First-principles data

When a Si vacancy near the SiO2/Si(111) interface (1.5 Å into the Si from interface 2, at a site bonded to 4 Si) is calculated with HISS (remark: one site in one model; one charge is only metastable; the defect moves or rebonds away from this site; the same calculation in HSE06 missed its lab check), the +2/+1 trap level above the silicon valence band edge is -0.32 eV.